Calculated properties

| Formula | Case | Theory | Remark | Result |
|---|---|---|---|---|
| gas-phase reaction GeMe3(NEtMe) → GeMe3(NHMe) + C2H4 | - | transition-state theory on ωB97M(2)//PBE0-D3(BJ) | not checked against measurements | log10 of the high-pressure-limit unimolecular rate constant k∞ in s⁻¹ at 200 °C -15.6; log10 of the high-pressure-limit unimolecular rate constant k∞ in s⁻¹ at 300 °C -10.6; log10 of the high-pressure-limit unimolecular rate constant k∞ in s⁻¹ at 400 °C -7.0 |
| metal-ferroelectric-metal stack of (001)-oriented P4mm BaTiO3 and Pt(001) electrodes at zero bias | 17 cation planes thick, ending in BaO, at -2% biaxial strain, fcc Pt strained to fit the film, abrupt single-domain model, at the interface that the polarization points toward | r²SCAN+rVV10 | not checked against measurements | vertical distance between the outermost film cations and the electrode's surface plane 3.12 angstrom; interface-plane rumpling on the electrode side 0.02 angstrom; total Bader charge in the interface-side half of the electrode slab -2.20 e/nm²; Bader atomic charge averaged over the film's outermost O atoms -1.24 e; maximum O–cation rumpling at the film's termination (positive for O outward) -0.28 angstrom |
| reaction SiBr2N(CH3)2* → SiBrN(CH3)2* + Br* on Si-terminated ZrSi2(021) (axes c < a < b) | - | harmonic transition-state theory on optB88-vdW//rev-vdW-DF2 | the same calculation in rev-vdW-DF2 missed its lab check on barriers; no saddle, as the path falls straight to the products | log10 of the forward rate constant in s⁻¹ at 200 °C 12.1; log10 of the forward rate constant in s⁻¹ at 300 °C 12.2; log10 of the forward rate constant in s⁻¹ at 400 °C 12.3; log10 of the site-normalized backward rate constant in s⁻¹ at unit coverages, 300 °C 5.6 |
| reaction AlH3(PH3)(g) + e⁻ → AlH2(PH3)⁺(g) + H(g) + 2e⁻ | - | r²SCAN-D4//ωB97X-D3(BJ) | not checked against measurements | 0 K thermochemical threshold energy 9.48 eV |
| low-density amorphous InGaZnO4 (5.53 g/cm³) | O atom (bonded to 1 In and 2 Ga; to 1 In, 2 Ga and 1 Zn without the defect; 3.93 Å from the defect) at interstitial H (charge -1; as H on metal; nearest metals Ga at 1.7 Å, Zn at 1.8 Å, Zn at 2.1 Å, Zn at 3.3 Å and Ga at 3.7 Å) | r²SCAN | not checked against measurements; a learned potential made the glass; usually not the lowest form at this charge; includes a lasting rearrangement of the glass; without the cell's charged background, about 0.2 eV higher per unit of positive charge; with the core hole its sign may differ | O 1s binding energy shift without final-state effects, relative to the O average in the defect-free film -0.05 eV; initial-state O 1s core-level shift (CLS) from the same atom's binding energy in the pristine structure -0.39 eV |
| a-HfO2 with a surface OH coverage of 6.7 per nm² | reaction [C2F3O2]* + HfCp(NMe2)3 → NMe2* + [C2F3O2]Hf(C5H5)(NMe2)2* (HfCp(NMe2)3 = (cyclopentadienyl)tris(dimethylamido)hafnium) at a full inhibitor layer of CF3COOH (bound by CF3COOH + OH* → C2O2F3* + H2O; 4.2 per nm²), 10 Pa gas pressure, 1.19 nm² cell | transition-state theory on HSE06-D3(BJ)//r²SCAN+rVV10 | not checked against measurements; an unconfirmed saddle; one patch of a glass that a learned potential made; with estimated vibrations | Arrhenius activation energy at 250 °C, relative to the adsorbed state 1.50 eV; log10 of the rate constant from the adsorbed state in s⁻¹ at 250 °C -3.9; log10 of the rate constant of the reverse reaction in s⁻¹ at 250 °C 3.8; lg(r_f / s⁻¹) per site, reverse reaction excluded, T = 250 °C -14.2 |
| Si(100)-(2×1):H with one H on each dimer atom | etch step (*Si)2(*SiH)SiH + F2(g) → (*Si)2SiHF + *SiHF (F2 breaking the Si-Si dimer bond; doped with As; As in place of a subsurface Si, two bonds from the site), A = 1.18 nm² per surface cell | rev-vdW-DF2//r²SCAN+rVV10 | not checked against measurements | energy of the product relative to the separated reactants -7.38 eV |
| baddeleyite (ZrO2) | (Ta(Zr)–H(i)) defect complex, C1 geometry, q = 0 | RPBE at r²SCAN's lattice | - | H–Ta bond length at the defect 1.774 angstrom |